Calculations on the reaction Hf(NMe2)4 → C8H23HfN4* + H* (by C-H scission, on the surface's metal atoms; Hf(NMe2)4 = tetrakis(dimethylamido)hafnium) on Ru(0001), with a quarter layer of O in hcp hollows (2×2) (1.01 nm² cell) with r²SCAN+rVV10 (remark: crowded by its periodic images) yield a net Bader charge of the reacting Ru atom at the TS of 0.03 e, a net Bader charge of the reacting C atom at the TS of 0.70 e and a net Bader charge of the reacting H atom at the TS of -0.22 e.